First-principles data

compound	space group	theory	result
Hg2NaKBr6	R-3	r2SCAN+rVV10 shifted to the HSE06 gap	refractive index at long wavelengths 1.85; electronic permittivity 3.43; refractive index at 589 nm 1.92; birefringence at long wavelengths 0.264; birefringence at 589 nm 0.316; Abbe number 16
Ag2Zn3Ga3	C2/m	DFT-r2SCAN	electrons per atom (filled shells, Ga 4p) 2.7; band centre from the Fermi level (filled shells, Ga 4p) -3.97 eV
CuCo4InSe8	F-43m	r2SCAN shifted to the HSE06 gap	direct absorption at 589 nm 28 per μm; efficiency of an ideal solar cell 0.5 μm thick by direct absorption 13.0 %
C36H34O2	P-1	r2SCAN+rVV10	volume 9 Å³/atom